Calculated properties

With LAK on r²SCAN geometries, we obtain for an O atom (bonded to 2 In and 1 Ga at 1.86 to 2.20 Å) in non-crystalline In–Ga–Zn oxide with [In]:[Ga]:[Zn] = 3:2:1 (quenched structure 5, no defects) (remark: such values missed their lab check; a learned potential made the glass) a C_Q (e²qQ/h) of ¹⁷O of 3.95 MHz.

With HSE06 on r²SCAN geometries, we obtain for an O atom (bonded to 3 In; 3.99 Å from the defect) at an O vacancy holding one H (charge -1; as H on metal; the missing O was bonded to 3 In; nearest metals In at 1.8 Å, In at 2.1 Å, In at 2.7 Å, In at 3.5 Å and In at 3.6 Å) in non-crystalline In-Zn oxide of metal composition In:Zn = 2:1 (remark: such values missed their lab check; a learned potential made the glass; it may ionize in a larger cell; metals trap two of the electrons, and in HSE06 such forms are almost never as stable as charge +1) a C_Q (e²qQ/h) of ¹⁷O of 3.87 MHz.